{"formula": "AuBGeS4", "sg": "I-4, tetragonal", "xc": "DFT (PBEsol)", "hole effective mass (harmonic mean over directions) [m0]": 1.130, "polycrystalline shear modulus in the Voigt-Reuss-Hill approximation [GPa]": 22.64, "VRH Young's modulus [GPa]": 60.60, "elastic modulus C11 [GPa]": 87.32, "elastic modulus C12 [GPa]": 36.42}
{"formula": "Sr4Cu6AlGa", "sg": "Fmm2, orthorhombic", "xc": "HSE06 hybrid DFT", "electronic density of states near the Fermi level (within about 0.4 eV) [states/eV per atom]": 0.467}
{"formula": "Ni3AuIn2", "sg": "P6/mmm", "xc": "DFT-LDA", "calculated band-gap energy [eV]": 0.0}
{"formula": "In2VF6", "sg": "C2/m", "xc": "PET-OMat-S (machine-learned potential)", "lowest ω_opt(Γ) (< 0 if imaginary) [cm-1]": -101.8}
{"formula": "Ta2Mo5Co", "sg": "Pmmm, orthorhombic", "xc": "HSE06 hybrid DFT", "formation energy [eV atom⁻¹]": -0.1}
{"formula": "Nb4Co3", "sg": "P6/mmm, hexagonal", "xc": "r2SCAN meta-GGA", "ρ_calc [g/cm^3]": 9.027, "average distance from each atom to its closest neighbor [Å]": 2.541, "length of lattice vector a [Å]": 4.890, "c-axis length [Å]": 4.872, "⟨d⟩ from the Co site to its 12 NNs [Å]": 2.662}
{"formula": "GaAlBSb3", "sg": "Cm", "xc": "DFT (PBEsol)", "remark": "without LO-TO splitting", "highest optical phonon frequency at Γ [cm-1]": 544}
{"formula": "Y2BiO2", "sg": "I4/mmm, tetragonal", "case": "+3.6% [100] uniaxial strain, lateral dimensions fixed", "xc": "DFT-LDA", "remark": "doubtful", "total energy per atom referenced to zero strain [meV atom⁻¹]": 10.50}